Computed values

Task: estimate the r²SCAN result for hexagonal In3Au2Pd3 in P6_3/mcm.
Answer: mean Bader basin volume V_Bader of Pd 18.3 Å³, mean Bader basin volume V_Bader of Au 18.9 Å³ and mean Bader basin volume V_Bader of In 19.1 Å³

Task: estimate the r²SCAN result for orthorhombic Zr6C4As in Cmcm.
Answer: Zr–C nearest-neighbor distance 2.24 Å and Zr–As nearest-neighbor distance 2.68 Å